Crystal & Symmetry & Case & Functional & Remark & Result \\
\hline
La1 S1 Se1 Tl1 & R3m & - & DFT-PBEsol & - & orientationally averaged effective hole mass (harmonic average) 0.360 m_0; G$_H$ 21.14 GPa; E$_{VRH}$ 54.22 GPa; C11 74.77 GPa; C12 25.47 GPa \\
Hf2 Se10 V2 Zr1 & C2/m & P substituting for Se ($\mathrm{P_{Se}}$) (next to 2 Hf and 1 V), 10% P & MGGAC & - & density of states N(E) averaged over approximately E$_F$ ± 0.4 eV 0.328 states/eV per atom; spin polarization P close to the Fermi level 50.08 %; net spin magnetic moment per cell 1.344 μ_B; maximum atom-resolved spin moment 1.560 μ_B \\
C2 Ce1 & - & (110)-oriented film, about 10 Å thick, with Sr for the outermost Ce & DFT-r2SCAN & - & net spin moment 0.1 μB/atom \\
Ir1 La3 Pt1 & C2/m & (110) facet, 8.2 Å film & optB88-vdW & - & calculated bandgap energy 0.0 eV \\
Ag5 Ca2 Zn5 & Pmmm & neutral Ca-site vacancy ($\mathrm{V_{Ca}}$) (next to 10 Ag and 8 Zn), 24-atom cell & r²SCAN+rVV10 & - & density of states N(E) averaged over approximately E$_F$ ± 0.4 eV 0.392 states/eV per atom \\
K1 Pt1 Rb1 Te2 & Imm2 & neutral Pt-site vacancy ($\mathrm{V_{Pt}}$), 40-atom cell & DFT-r2SCAN & - & avg. 1NN radial relaxation around the defect (+ outward, − inward) 0.155 Å; maximum host-atom displacement 0.166 Å \\
UAsS & P4/nmm & (100) surface, 3.8 Å film & PBEsol+SOC & - & surface energy γ 1.1 J m⁻² \\
Ga3 Mg2 Pd2 & C2/m & (001) facet, 12.4 Å film & WC & doubtful: it includes the strain energy of another functional's geometry & surface energy γ 1.4 J m⁻² \\
Hf2 S4 Se2 Zr1 & - & Nb substituting for Zr ($\mathrm{Nb_{Zr}}$) in a sheet, 1 in 4 & DFT-r2SCAN & - & net spin magnetic moment per cell 1 μ_B; maximum atom-resolved spin moment 0.590 μ_B \\
La3YGa4 & P4/mmm & - & r²SCAN+SOC & - & density of states N(E) averaged over approximately E$_F$ ± 0.4 eV 0.545 states/eV per atom \\
PbFCl-type NdSF & - & (100) facet, 5.8 Å film & DFT-HSE06 & - & maximum atom-resolved spin moment 2.974 μ_B \\
Al2 Ca1 Se4 & I422 & (100) facet, 11.2 Å film & mTASK & - & ionization energy 6.6 eV \\